According to optB88-vdW//rev-vdW-DF2, N2O(ad) → N2(ad) + O(ad) on EtCp/Ir(111) (EtCp precoverage 1.9 × 10¹⁴ cm⁻²) (supercell area of 1.61 nm²) (remark: the same calculation in rev-vdW-DF2 missed its lab check on clean surfaces' barriers; no saddle was found on the path; the clean surface's cell may differ in width) has a highest energy along the proposed pathway minus the clean-surface value, both relative to the gas phase of -0.33 eV.
According to optB88-vdW//rev-vdW-DF2, the reaction AlH3(N(CH3)3)* → AlH2(N(CH3)3)* + H* on Al-terminated γ-TiAl(110) precovered with 6.6 I per nm² (supercell area of 1.37 nm²) (remark: the same calculation in rev-vdW-DF2 missed its lab check on clean surfaces' barriers; the surface itself rearranges; the layer rearranges into a higher form than its reference, and a lower one may exist; may include a further rebuilding of the surface; no saddle was found on the path; it binds differently on the clean surface; the top lies below the separated reactants or products) has a highest energy along the proposed pathway minus the clean-surface value, both relative to the gas phase of 0.73 eV.
At the rev-vdW-DF2 level, the reaction Pt(CH3)2(CO)2* → Pt(CH3)2(CO)* + CO* on Si-terminated PtSi(011) (axes b < a < c) precovered with 5.7 I per nm² (supercell area of 1.58 nm²) (remark: this method missed its lab check on clean surfaces' barriers; the barrier may be too high, as the path starts above the reactants' lowest state; no saddle was found on the path; it binds differently on the clean surface) shows a highest energy along the proposed pathway minus the clean-surface value, both relative to the gas phase of 1.33 eV.